Pd<sub>2</sub>BaGeAs (I4/mmm, no. 139)
functional: r2SCAN meta-GGA
electronic density of states at the Fermi level N(E<sub>F</sub>): 0.38 per eV per atom

Ag<sub>2</sub>Zr (Cmcm, no. 63)
functional: r2SCAN meta-GGA
electronic density of states at the Fermi level N(E<sub>F</sub>): 0.29 per eV per atom

NiCoFe<sub>2</sub>N (P4/mmm, no. 123)
functional: r2SCAN meta-GGA
electronic density of states at the Fermi level N(E<sub>F</sub>): 0.53 per eV per atom

RuNiSr<sub>2</sub>O<sub>6</sub> (Fm-3m, no. 225)
functional: r2SCAN+U
electronic density of states at the Fermi level N(E<sub>F</sub>): 0.42 per eV per atom

Pt2Te2Se (R-3m)
functional: r2SCAN+rVV10
electronic density of states at the Fermi level N(E<sub>F</sub>): 0.27 per eV per atom

Y<sub>8</sub>CTe<sub>3</sub>S<sub>3</sub> (R-3m, no. 166)
functional: r2SCAN+rVV10
electronic density of states at the Fermi level N(E<sub>F</sub>): 0.48 per eV per atom

Co8NiSi4B2 (I-42m)
functional: r2SCAN meta-GGA
electronic density of states at the Fermi level N(E<sub>F</sub>): 0.28 per eV per atom

AlGaPd<sub>6</sub>Ba<sub>2</sub> (R-3m, no. 166)
functional: r2SCAN meta-GGA
electronic density of states at the Fermi level N(E<sub>F</sub>): 0.090 per eV per atom

NiCo<sub>2</sub>La<sub>2</sub> (C2/m, no. 12)
functional: r2SCAN meta-GGA
electronic density of states at the Fermi level N(E<sub>F</sub>): 0.64 per eV per atom

Ba2Zn3Al2 (C2/m)
functional: r2SCAN meta-GGA
electronic density of states at the Fermi level N(E<sub>F</sub>): 0.57 per eV per atom

ZrScPTe (R3m, no. 160)
functional: r2SCAN meta-GGA
electronic density of states at the Fermi level N(E<sub>F</sub>): 0.18 per eV per atom

Nb<sub>4</sub>PdS<sub>8</sub> (P6<sub>3</sub>/mmc, no. 194)
functional: r2SCAN meta-GGA
electronic density of states at the Fermi level N(E<sub>F</sub>): 0.64 per eV per atom

PtLaRa<sub>2</sub>O<sub>6</sub> (Fm-3m, no. 225)
functional: r2SCAN meta-GGA
electronic density of states at the Fermi level N(E<sub>F</sub>): 0.56 per eV per atom

Ba3Pt2O9 (R-3c)
functional: r2SCAN meta-GGA
electronic density of states at the Fermi level N(E<sub>F</sub>): 0.29 per eV per atom

Y3Mg3PtZn2 (P-62m)
functional: r2SCAN meta-GGA
electronic density of states at the Fermi level N(E<sub>F</sub>): 1.06 per eV per atom

Zn<sub>9</sub>Ni<sub>6</sub>LaCa<sub>2</sub> (P6/mmm, no. 191)
functional: r2SCAN meta-GGA
electronic density of states at the Fermi level N(E<sub>F</sub>): 0.65 per eV per atom

Zr4FeN2 (Cmcm)
functional: r2SCAN meta-GGA
electronic density of states at the Fermi level N(E<sub>F</sub>): 0.42 per eV per atom

Os<sub>2</sub>NpU<sub>3</sub> (Cm, no. 8)
functional: r2SCAN meta-GGA
electronic density of states at the Fermi level N(E<sub>F</sub>): 1.14 per eV per atom

CaLaGa3 (Cmcm)
functional: r2SCAN meta-GGA
electronic density of states at the Fermi level N(E<sub>F</sub>): 0.51 per eV per atom

SnPd<sub>4</sub>Sb (C2/m, no. 12)
functional: r2SCAN meta-GGA
electronic density of states at the Fermi level N(E<sub>F</sub>): 0.43 per eV per atom

ZnZr<sub>6</sub>Te<sub>2</sub> (P-62m, no. 189)
functional: r2SCAN meta-GGA
electronic density of states at the Fermi level N(E<sub>F</sub>): 0.41 per eV per atom

Pd<sub>8</sub>Mn<sub>2</sub>Te (C2/m, no. 12)
functional: r2SCAN meta-GGA
electronic density of states at the Fermi level N(E<sub>F</sub>): 0.43 per eV per atom

Sc2Mn3Si (C2)
functional: r2SCAN meta-GGA
electronic density of states at the Fermi level N(E<sub>F</sub>): 0.77 per eV per atom

AuIrTa (Imm2, no. 44)
functional: r2SCAN meta-GGA
electronic density of states at the Fermi level N(E<sub>F</sub>): 0.44 per eV per atom

Al<sub>2</sub>MnHf<sub>6</sub> (P-62m, no. 189)
functional: r2SCAN meta-GGA
electronic density of states at the Fermi level N(E<sub>F</sub>): 0.90 per eV per atom

Zn<sub>4</sub>Rh<sub>3</sub>MgSr<sub>2</sub> (P-4m2, no. 115)
functional: r2SCAN meta-GGA
electronic density of states at the Fermi level N(E<sub>F</sub>): 0.41 per eV per atom

LaAg8Ga4 (I4/mmm)
functional: r2SCAN meta-GGA
electronic density of states at the Fermi level N(E<sub>F</sub>): 0.33 per eV per atom

Nb<sub>3</sub>Se<sub>5</sub> (P1, no. 1)
functional: r2SCAN meta-GGA
electronic density of states at the Fermi level N(E<sub>F</sub>): 0.070 per eV per atom

Fe<sub>2</sub>Sb<sub>3</sub>Se (Pm, no. 6)
functional: r2SCAN meta-GGA
electronic density of states at the Fermi level N(E<sub>F</sub>): 0.37 per eV per atom

Nb2Ga3Al3 (P-4m2)
functional: r2SCAN meta-GGA
electronic density of states at the Fermi level N(E<sub>F</sub>): 0.15 per eV per atom

W<sub>3</sub>P (I-42m, no. 121)
functional: r2SCAN meta-GGA
electronic density of states at the Fermi level N(E<sub>F</sub>): 0.57 per eV per atom

Al<sub>12</sub>Ni<sub>6</sub>Ca (R-3m, no. 166)
functional: r2SCAN meta-GGA
electronic density of states at the Fermi level N(E<sub>F</sub>): 0.15 per eV per atom